ordered Mg0.75Zn0.25Cu2 in Cm, No. 8 by r2SCAN+SOC -> near-Fermi-level density of states (DOS, window half-width ≈ 0.4 eV) 0.359 states/eV per atom